Computed values

[r2SCAN] a-InGaZnO₄ (low density, 5.53 g/cc), O atom (neighbours Ga at 1.88 Å (which has 4 O), In at 2.04 Å (4 O), In at 2.07 Å (5 O); 2.35 Å from the defect) at an O vacancy (charge +2; the missing O was bonded to 2 In and 1 Ga; nearest metals In at 2.1 Å, In at 2.5 Å, Ga at 2.6 Å, Ga at 3.2 Å and Zn at 3.6 Å) (remark: such values missed their lab check; a learned potential made the glass; includes a lasting rearrangement of the glass): ¹⁷O quadrupole coupling C_Q (eQV_zz/h) = 6.00 MHz, EFG asymmetry parameter η = 0.81